DFT results

third transition state in the aqueous cleavage of the Si-N bond of Si(OSiH3)2(NH2)-NHSiH3 (a cluster model of silicon oxynitride) by H2F3⁻, 3 further explicit waters, etchant at 1 mol/L, associative path; at this point: Si-F forms / ωB97M-V/SMD//B3LYP-D4 / Wiberg index of the scissile Si–N bond to the leaving group: 0.50 / q_IAO(central Si): 1.86 e / leaving N atom charge (IAO): -0.96 e / Wiberg bond order (WBO) of the forming silicon–fluorine bond: 0.05
second transition state for Si-N bond cleavage in the silicon nitride cluster model Si(NH₂)(OH)₂-NH₂ by H₃PO₄ in water, 3 further explicit waters, etchant at 1 mol/L, associative path; at this point: H transfer / ωB97M-V/SMD//B3LYP-D4 / Wiberg index of the scissile Si–N bond to the leaving group: 0.65 / q_IAO(central Si): 1.83 e / leaving N atom charge (IAO): -0.97 e
the intermediate in the aqueous cleavage of the Si-N bond of Si(NH2)3-NH2 (a cluster model of silicon nitride) by H3PO4, no further explicit waters, etchant at 1 mol/L, associative path; at this point: adduct / ωB97M-V/SMD//B3LYP-D4 / Wiberg index of the scissile Si–N bond to the leaving group: 0.46 / q_IAO(central Si): 1.73 e / leaving N atom charge (IAO): -0.77 e / bond order (Wiberg) of the new Si–O linkage: 0.61
first transition state in the aqueous cleavage of the Si-N bond of Si(NHSiH3)2(OH)-NHSiH3 (a cluster model of silicon nitride) by water (helped by acetic acid), 3 further explicit waters, etchant at 1 mol/L, associative path; at this point: Si-O forms and H transfer / ωB97M-V/SMD//B3LYP-D4 / Wiberg index of the scissile Si–N bond to the leaving group: 0.50 / q_IAO(central Si): 1.77 e / leaving N atom charge (IAO): -0.94 e / Wiberg bond order (WBO) of the forming silicon–oxygen bond: 0.21
TS3 for NH₃-assisted Si–N hydrolysis of Si(NHSiH₃)(OH)₂-NHSiH₃ (Si3N4 cluster model) in water, 3 further explicit waters, etchant at 1 mol/L, associative path; at this point: Si-N breaks / ωB97M-V/SMD//B3LYP-D4 / Wiberg index of the scissile Si–N bond to the leaving group: 0.22 / q_IAO(central Si): 1.82 e / leaving N atom charge (IAO): -0.97 e
third intermediate of the wet etch of Si₃N₄ by aqueous HF₂⁻, for cleavage of the Si-N bond of the cluster Si(NHSiH₃)F₂-NHSiH₃, 3 further explicit waters, etchant at 1 mol/L, associative path; at this point: adduct / ωB97M-V/SMD//B3LYP-D4 / Wiberg index of the scissile Si–N bond to the leaving group: 0.55 / leaving N atom charge (IAO): -0.98 e
INT3 for the aqueous F⁻ cleavage of the Si-N bond in the SiF₃-NHCH₃ cluster model of SiCN, 3 further explicit waters, etchant at 1 mol/L, associative path; at this point: adduct / ωB97M-V/SMD//B3LYP-D4 / Wiberg index of the scissile Si–N bond to the leaving group: 0.41 / q_IAO(central Si): 1.96 e / leaving N atom charge (IAO): -0.61 e / bond order (Wiberg) of the new Si–O linkage: 0.57
third intermediate in the aqueous cleavage of the Si-N bond of Si(OSi(OH)3)(OH)2-NHSiH3 (a cluster model of nitride with silica on it) by F⁻ with NH4⁺, 3 further explicit waters, etchant at 1 mol/L, its parts already together, associative path; at this point: adduct / ωB97M-V/SMD//B3LYP-D4 / Wiberg index of the scissile Si–N bond to the leaving group: 0.33 / q_IAO(central Si): 1.86 e / leaving N atom charge (IAO): -0.94 e / bond order (Wiberg) of the new Si–F linkage: 0.47
INT2, acid hydrolysis of the Si–N bond of silicon nitride cluster Si(NH₂)₃–NH₂ with H₃O⁺ in water, 1 further explicit water, etchant at 1 mol/L, associative path; at this point: adduct / ωB97M-V/SMD//B3LYP-D4 / Wiberg index of the scissile Si–N bond to the leaving group: 0.44 / q_IAO(central Si): 1.75 e / leaving N atom charge (IAO): -0.77 e / bond order (Wiberg) of the new Si–O linkage: 0.70
second intermediate of the Si(NH₂)₂(OH)–NHSiH₃ cluster (modelling silicon nitride) during hydrolytic cleavage of its Si–N bond in water, 6 further explicit waters, in pure water, associative path; at this point: adduct / ωB97M-V/SMD//B3LYP-D4 / Wiberg index of the scissile Si–N bond to the leaving group: 0.76 / q_IAO(central Si): 1.76 e / leaving N atom charge (IAO): -1.19 e
transition state 2 of the Si(NHSiH₃)(OH)₂-NHSiH₃ + HF₂⁻ reaction in water (Si-N cleavage, silicon nitride cluster model), 3 further explicit waters, etchant at 1 mol/L, associative path; at this point: 2 H transfers / ωB97M-V/SMD//B3LYP-D4 / Wiberg index of the scissile Si–N bond to the leaving group: 0.76 / q_IAO(central Si): 1.81 e / leaving N atom charge (IAO): -1.18 e
first intermediate in the aqueous cleavage of the Si-N bond of Si(NHSiH3)2(OH)-NHSiH3 (a cluster model of silicon nitride) by F⁻ with NH4⁺, 3 further explicit waters, etchant at 1 mol/L, its parts already together, associative path; at this point: adduct / ωB97M-V/SMD//B3LYP-D4 / Wiberg index of the scissile Si–N bond to the leaving group: 0.69 / q_IAO(central Si): 1.75 e / leaving N atom charge (IAO): -1.16 e / bond order (Wiberg) of the new Si–F linkage: 0.39
first intermediate in the aqueous cleavage of the Si-N bond of Si(SiH3)2(NH2)-NHSiH3 (a cluster model of silicon-rich nitride) by F⁻, 3 further explicit waters, etchant at 1 mol/L, associative path; at this point: adduct / ωB97M-V/SMD//B3LYP-D4 / Wiberg index of the scissile Si–N bond to the leaving group: 0.73 / q_IAO(central Si): 1.11 e / leaving N atom charge (IAO): -1.14 e / bond order (Wiberg) of the new Si–F linkage: 0.34
second intermediate in the aqueous cleavage of the Si-N bond of Si(OSiH3)(NH2)2-NHSiH3 (a cluster model of silicon oxynitride) by water (helped by NH3), 3 further explicit waters, etchant at 1 mol/L, associative path; at this point: adduct / ωB97M-V/SMD//B3LYP-D4 / Wiberg index of the scissile Si–N bond to the leaving group: 0.73 / q_IAO(central Si): 1.73 e / leaving N atom charge (IAO): -1.17 e
sixth transition state in the aqueous cleavage of the Si-N bond of SiF2-NH in the ring SiF2NH(SiH2NH)2 (a cluster model of silicon nitride) by water (helped by H3PO4), 3 further explicit waters, etchant at 1 mol/L, associative path; at this point: H transfer / ωB97M-V/SMD//B3LYP-D4 / Wiberg index of the scissile Si–N bond to the leaving group: 0.62 / q_IAO(central Si): 1.92 e / leaving N atom charge (IAO): -1.08 e
the second intermediate in the aqueous cleavage of the Si-N bond of SiF2-NH in the ring SiF2NH(SiH2NH)3 (a cluster model of silicon nitride) by HF with H3O⁺, 3 further explicit waters, etchant at 1 mol/L, its parts already together, associative path; at this point: adduct / ωB97M-V/SMD//B3LYP-D4 / Wiberg index of the scissile Si–N bond to the leaving group: 0.54 / q_IAO(central Si): 1.96 e / leaving N atom charge (IAO): -0.97 e
third intermediate in the aqueous cleavage of the Si-N bond of Si(NH2)(OH)2-NH2 (a cluster model of silicon nitride) by two HF, 3 further explicit waters, etchant at 1 mol/L, its parts already together, associative path; at this point: adduct / ωB97M-V/SMD//B3LYP-D4 / Wiberg index of the scissile Si–N bond to the leaving group: 0.44 / q_IAO(central Si): 1.89 e / leaving N atom charge (IAO): -0.76 e
second intermediate in the aqueous cleavage of the Si-N bond of Si(NH2)(OH)2-NHSiH3 (a cluster model of silicon nitride) by OH⁻ with N(CH3)4⁺, 3 further explicit waters, etchant at 1 mol/L, its parts already together, associative path; at this point: adduct / ωB97M-V/SMD//B3LYP-D4 / Wiberg index of the scissile Si–N bond to the leaving group: 0.72 / q_IAO(central Si): 1.77 e / leaving N atom charge (IAO): -1.18 e
the second intermediate in the aqueous cleavage of the Si-N bond of Si(NHSiH3)(NH2)2-NHSiH3 (a cluster model of silicon nitride) by F⁻ with NH4⁺, 3 further explicit waters, etchant at 1 mol/L, its parts already together, associative path; at this point: adduct / ωB97M-V/SMD//B3LYP-D4 / Wiberg index of the scissile Si–N bond to the leaving group: 0.39 / q_IAO(central Si): 1.76 e / leaving N atom charge (IAO): -0.95 e / bond order (Wiberg) of the new Si–F linkage: 0.47
first intermediate in the aqueous cleavage of the Si-N bond of Si(NH2)(OH)2-NH2 (a cluster model of silicon nitride) by F⁻ with NH4⁺, 3 further explicit waters, etchant at 1 mol/L, its parts already together, associative path; at this point: adduct / ωB97M-V/SMD//B3LYP-D4 / Wiberg index of the scissile Si–N bond to the leaving group: 0.73 / q_IAO(central Si): 1.82 e / leaving N atom charge (IAO): -1.01 e / bond order (Wiberg) of the new Si–F linkage: 0.42
sixth transition state in the aqueous cleavage of the Si-N bond of Si(NH2)2(OH)-NHSiH3 (a cluster model of silicon nitride) by HF, 2 further explicit waters, etchant at 1 mol/L, associative path; at this point: H transfer / ωB97M-V/SMD//B3LYP-D4 / Wiberg index of the scissile Si–N bond to the leaving group: 0.42 / q_IAO(central Si): 1.81 e / leaving N atom charge (IAO): -0.94 e
the second intermediate in the aqueous cleavage of the Si-N bond of Si(NH2)2F-N(SiH3)2 (a cluster model of silicon nitride) by HO2⁻ (keeping its O-O bond), 3 further explicit waters, etchant at 1 mol/L, associative path; at this point: adduct / ωB97M-V/SMD//B3LYP-D4 / Wiberg index of the scissile Si–N bond to the leaving group: 0.69 / q_IAO(central Si): 1.80 e / leaving N atom charge (IAO): -1.34 e / bond order (Wiberg) of the new Si–O linkage: 0.69
fourth transition state in the aqueous cleavage of the Si-N bond of SiF3-NHSiH3 (a cluster model of silicon nitride) by water, 2 further explicit waters, in pure water, associative path; at this point: H transfer / ωB97M-V/SMD//B3LYP-D4 / Wiberg index of the scissile Si–N bond to the leaving group: 0.64 / q_IAO(central Si): 1.98 e / leaving N atom charge (IAO): -1.11 e
the second intermediate in the aqueous cleavage of the Si-N bond of Si(NH2)3-NH2 (a cluster model of silicon nitride) by water, 6 further explicit waters, in pure water, associative path; at this point: adduct / ωB97M-V/SMD//B3LYP-D4 / Wiberg index of the scissile Si–N bond to the leaving group: 0.38 / q_IAO(central Si): 1.72 e / leaving N atom charge (IAO): -0.78 e / bond order (Wiberg) of the new Si–O linkage: 0.59
third transition state for Si–N bond breaking in silicon nitride wet etching by aqueous HF₂⁻ (cluster model Si(NH₂)₂(OH)-NHSiH₃), 6 further explicit waters, etchant at 1 mol/L, associative path; at this point: Si-N breaks / ωB97M-V/SMD//B3LYP-D4 / Wiberg index of the scissile Si–N bond to the leaving group: 0.18 / q_IAO(central Si): 1.82 e / leaving N atom charge (IAO): -0.97 e
the fourth intermediate in the aqueous cleavage of the Si-N bond of Si(NH2)3-NH2 (a cluster model of silicon nitride) by H3PO4, 4 further explicit waters, etchant at 1 mol/L, associative path; at this point: adduct / ωB97M-V/SMD//B3LYP-D4 / Wiberg index of the scissile Si–N bond to the leaving group: 0.44 / q_IAO(central Si): 1.73 e / leaving N atom charge (IAO): -0.76 e
the first transition state in the aqueous cleavage of the Si-N bond of Si(CH3)(NH2)2-NHSiH3 (a cluster model of SiCN) by two HF, 3 further explicit waters, etchant at 1 mol/L, its parts already together, associative path; at this point: Si-F forms / ωB97M-V/SMD//B3LYP-D4 / Wiberg index of the scissile Si–N bond to the leaving group: 0.82 / q_IAO(central Si): 1.68 e / leaving N atom charge (IAO): -1.18 e / Wiberg bond order (WBO) of the forming silicon–fluorine bond: 0.14
third transition state in the aqueous cleavage of the Si-N bond of Si(OSiH3)3-NHSiH3 (a cluster model of silicon oxynitride) by HF2⁻ with NH4⁺, 3 further explicit waters, etchant at 1 mol/L, its parts already together, associative path; at this point: Si-N breaks / ωB97M-V/SMD//B3LYP-D4 / Wiberg index of the scissile Si–N bond to the leaving group: 0.16 / q_IAO(central Si): 1.95 e / leaving N atom charge (IAO): -0.99 e
first intermediate in the aqueous cleavage of the Si-N bond of SiCl(OH)2-NHSiH3 (a cluster model of nitride with leftover Cl) by two HF, 3 further explicit waters, etchant at 1 mol/L, its parts already together, associative path; at this point: adduct / ωB97M-V/SMD//B3LYP-D4 / Wiberg index of the scissile Si–N bond to the leaving group: 0.81 / q_IAO(central Si): 1.78 e / leaving N atom charge (IAO): -1.18 e / bond order (Wiberg) of the new Si–F linkage: 0.47
third intermediate in the aqueous cleavage of the Si-N bond of Si(NH2)F2-N(SiH3)2 (a cluster model of silicon nitride) by HF2⁻ with NH4⁺, 3 further explicit waters, etchant at 1 mol/L, its parts already together, associative path; at this point: adduct / ωB97M-V/SMD//B3LYP-D4 / Wiberg index of the scissile Si–N bond to the leaving group: 0.60 / q_IAO(central Si): 1.91 e / leaving N atom charge (IAO): -1.33 e
intermediate 2 of the aqueous SiF₃-NHSiF₃ + HF₂⁻ reaction (silicon nitride cluster model, Si–N cleavage), 3 further explicit waters, etchant at 1 mol/L, associative path; at this point: adduct / ωB97M-V/SMD//B3LYP-D4 / Wiberg index of the scissile Si–N bond to the leaving group: 0.69 / q_IAO(central Si): 1.99 e / leaving N atom charge (IAO): -1.22 e / bond order (Wiberg) of the new Si–O linkage: 0.65
the third intermediate in the aqueous cleavage of the Si-N bond of Si(NH2)(OH)2-NHSiH3 (a cluster model of silicon nitride) by HF with H3PO4, 3 further explicit waters, etchant at 1 mol/L, its parts already together, associative path; at this point: adduct / ωB97M-V/SMD//B3LYP-D4 / Wiberg index of the scissile Si–N bond to the leaving group: 0.44 / q_IAO(central Si): 1.83 e / leaving N atom charge (IAO): -0.93 e / bond order (Wiberg) of the new Si–F linkage: 0.51